First-principles data

- BaAuSbSe3 in P21/m: r2SCAN+SOC N(E) within ~0.4 eV of E$_F$ 0.103 states/eV per atom
- BiMg$_3$Y$_4$ in R-3m: r2SCAN+SOC (remark: doubtful: it includes the strain energy of another functional's geometry) ΔH$_f$ -0.29 eV per atom
- GaP in P42/mnm, (001) surface, 5.8 Å film: r²SCAN surface energy per unit area 0.87 J/m2; vs experiment: GaP (F-43m): surface energy 1.5 J/m² (single crystal, (110) face, indentation bend fracture)
- MnNb$_4$Ta$_3$ (110) in P4/mmm, 4.5 Å thin film: r²SCAN (remark: doubtful: the cells may be in different spin or electronic states, so their differences needn't come from the stated change) total magnetic moment per atom 0.21 μB/atom
- In$_2$O$_6$TiZn in R3, neutral vacancy on the indium sublattice (site 2 of 2), 40-site supercell: HSE average outward displacement of the defect's nearest neighbors 0.176 Å, max. displacement of host atoms 0.459 Å
- BiGaIn$_2$S$_6$ (010) in P2$_1$/m, 7.6 Å thin film: GGA-PBEsol ionization potential 6.30 eV
- Bi$_3$Pd$_2$Sr$_2$ in C2/m: HSE calculated energy gap 0.00 eV
- Sc$_3$Se, (001)-cut slab, with a thickness of about 8 Å: mBEEF N(E) within ~0.2 eV of E$_F$ 1.083 states/eV per atom
- Mg4Bi3 in I-43d: PET-OMat-S (machine-learned potential) ΔH$_f$ -0.14 eV per atom
- Pd$_2$Sn$_3$Y$_3$ (10-10) in P-62m, 19.6 Å thin film: r²SCAN average distance from each atom to its closest neighbor 2.882 Å, film thickness measured between the outermost atomic centers 17.86 Å, shortest interatomic contact 2.753 Å
- Ni$_3$Pd (010) in C2/m, 5.2 Å thin film: HSE (remark: doubtful: the cells may be in different spin or electronic states, so their differences needn't come from the stated change) N(E) within ~0.2 eV of E$_F$ 0.253 states/eV per atom, spin polarisation of the electronic states near the Fermi level 5.38 %, largest on-site spin moment 1.299 μB
- Ni$_5$PdPt$_2$ in R3m, cobalt incorporated on the nickel sublattice (site 4 of 5), 20% Co substitution: GGA-PBEsol cell length a 2.629 Å, unit cell dimension c 49.70 Å, average distance from the impurity site to the 12 nearest atoms 2.570 Å, change in average atomic volume 0.053 %